Computed values

Formula	Symmetry	Theory	Result
orthorhombic SnGe2O6	Pbcn, no. 60	DFT (r2SCAN)	density 6.66 g cm⁻³; decomposition energy ΔE_d (compound minus competing phases) 38 meV atom⁻¹; atomisation energy per atom 4.92 eV atom⁻¹
orthorhombic BaMgTe2O6	Cmcm, no. 63	DFT (r2SCAN)	density 5.31 g cm⁻³; atomisation energy per atom 4.53 eV atom⁻¹